- Ca2RhZn3 (R-3m), neutral Rh vacancy (VRh), 24-atom host supercell: r2SCAN mean density of states in a window of roughly ±0.4 eV centred on E_F 0.529 states/eV per atom
- Pt5Zn2Al (Pbam), substitutional Ag on the Pt site (AgPt) (next to 1 Al, 7 Pt and 4 Zn), on 1 of 20 sublattice sites: r2SCAN mean density of states in a window of roughly ±0.4 eV centred on E_F 0.307 states/eV per atom
- Ba4Se2IBr (P2/m), S substituting for Se (site 2 of 2), 1 in 8: PBEsol mean density of states in a window of roughly ±0.4 eV centred on E_F 0.432 states/eV per atom
- A15 Mo3Si (Pm-3n), substitutional Pb on the Mo site (PbMo), on 1 of 24 sublattice sites: vdW-DF2 (remark: doubtful: the average over energy may be far from the value at the Fermi level itself, and can even change the other way) mean density of states in a window of roughly ±0.4 eV centred on E_F 0.555 states/eV per atom
- TiNiP (Pnma): AM05 mean density of states in a window of roughly ±0.4 eV centred on E_F 0.673 states/eV per atom
- CaLa2Ni4Ga2 (C2/m): PBEsol mean density of states in a window of roughly ±0.4 eV centred on E_F 0.660 states/eV per atom
- Cs2NbClI5 (I4mm), neutral I vacancy (VI) (site 1 of 2), 36-atom host supercell: HSE06 mean density of states in a window of roughly ±0.4 eV centred on E_F 0.323 states/eV per atom
- Zr2O (P-31m), neutral O vacancy (VO) (site 2 of 2), 27-atom host supercell: HSEsol (remark: doubtful: the average over energy may be far from the value at the Fermi level itself, and can even change the other way) mean density of states in a window of roughly ±0.4 eV centred on E_F 0.327 states/eV per atom
- MoRu3Si2 (P4/mmm), substitutional Pt on the Ru site (PtRu) (13-fold site), on 1 of 12 sublattice sites: r2SCAN mean density of states in a window of roughly ±0.4 eV centred on E_F 0.345 states/eV per atom
- MgSc4Ag5 (P4/mmm): SOGGA11 mean density of states in a window of roughly ±0.4 eV centred on E_F 0.791 states/eV per atom
- LiBa2Fe2N3 (C2/c): PBEsol mean density of states in a window of roughly ±0.4 eV centred on E_F 0.476 states/eV per atom, largest on-site spin moment 1.595 μB
- HfFe4Pd (F-43m), neutral Hf vacancy (VHf), 24-atom host supercell: PBEsol mean density of states in a window of roughly ±0.4 eV centred on E_F 1.044 states/eV per atom, spin polarization P close to the Fermi level -19.21 %, total spin magnetic moment of the cell 32.66 μB, largest on-site spin moment 2.063 μB
- Hf3Ti2Sb3 (P6_3/mcm): PBEsol mean density of states in a window of roughly ±0.4 eV centred on E_F 0.842 states/eV per atom
- IrNiGe2Si2 (R-3m), substitutional As on the Ge site (AsGe), on 1 of 8 sublattice sites: BLYP mean density of states in a window of roughly ±0.4 eV centred on E_F 0.314 states/eV per atom
- MoCr4Ir (F-43m), neutral Mo-on-Ir antisite defect (MoIr), 24-atom host supercell: SCAN mean density of states in a window of roughly ±0.4 eV centred on E_F 1.011 states/eV per atom
- Y2CS (R-3m), neutral C vacancy (VC), 28-atom host supercell: PBEsol mean density of states in a window of roughly ±0.4 eV centred on E_F 0.200 states/eV per atom
- Pt3PdNi4 (P4mm): PBEsol mean density of states in a window of roughly ±0.4 eV centred on E_F 1.485 states/eV per atom, spin polarization P close to the Fermi level -40.83 %, largest on-site spin moment 0.816 μB
- Ti8C3P2N3 (P-3m1), substitutional S on the P site (SP), dopant: S, 16.7%: r2SCAN mean density of states in a window of roughly ±0.4 eV centred on E_F 0.301 states/eV per atom
- Co2ZrSi2 (I4/mmm): HISS mean density of states in a window of roughly ±0.4 eV centred on E_F 0.268 states/eV per atom
- VRu2Ga (Fm-3m): HSEsol mean density of states in a window of roughly ±0.4 eV centred on E_F 0.064 states/eV per atom
- Ca4Ir (I41/amd), (001) surface, 6.1 Å film: vdW-DF mean density of states in a window of roughly ±0.4 eV centred on E_F 0.616 states/eV per atom
- Au3AgSn3 (R-3): HSE06 mean density of states in a window of roughly ±0.4 eV centred on E_F 0.308 states/eV per atom
- BaAuO2 (P63/mmc), F substituting for O, 1 in 16: r2SCAN+D3(BJ) mean density of states in a window of roughly ±0.4 eV centred on E_F 1.043 states/eV per atom
- Ti2Pt9In (P4/mmm): LDA mean density of states in a window of roughly ±0.4 eV centred on E_F 0.423 states/eV per atom
- TaNb7N5 (Amm2), neutral N vacancy (next to 6 Nb), 26-atom cell: HSEsol mean density of states in a window of roughly ±0.4 eV centred on E_F 0.467 states/eV per atom
- Ag5Cu4 (P31m), neutral Ag vacancy (VAg) (next to 6 Ag and 6 Cu), 27-atom host supercell: HISS mean density of states in a window of roughly ±0.4 eV centred on E_F 0.232 states/eV per atom
- D022 NbPd3, substitutional In on the Nb site (InNb), on 1 of 9 sublattice sites: HSE06 mean density of states in a window of roughly ±0.4 eV centred on E_F 0.338 states/eV per atom
- BaAgIn6 (P4/mmm), substitutional Pt on the Ag site (PtAg), on 1 of 4 sublattice sites: r2SCAN+D3(BJ)-ATM mean density of states in a window of roughly ±0.4 eV centred on E_F 0.323 states/eV per atom
- Nb6NiAu (Pm-3): GAM mean density of states in a window of roughly ±0.4 eV centred on E_F 1.211 states/eV per atom
- TaMo3Se7Te (Cm), neutral Mo vacancy (VMo) (next to 5 Se and 1 Te), 24-atom host supercell: r2SCAN+rVV10 mean density of states in a window of roughly ±0.4 eV centred on E_F 0.409 states/eV per atom
- Ca2ScMoO6 (C2/m): PBEsol mean density of states in a window of roughly ±0.4 eV centred on E_F 0.383 states/eV per atom, spin polarization P close to the Fermi level 36.75 %, largest on-site spin moment 0.392 μB
- Pd3In (Pm-3m), substitutional Mo on the In site (MoIn), on 1 of 8 sublattice sites: AM05 mean density of states in a window of roughly ±0.4 eV centred on E_F 0.640 states/eV per atom